Computed values

gaseous PO2Br⁻, doublet, anion of: bromodioxophosphorus by ωB97X-D3(BJ) → Hirshfeld charge on P 0.23 e, per-atom O Hirshfeld charge -0.45 e, Hirshfeld charge on Br -0.34 e, Hirshfeld spin density on P 0.49, Hirshfeld atomic spin population of each O 0.15, Hirshfeld spin density on Br 0.21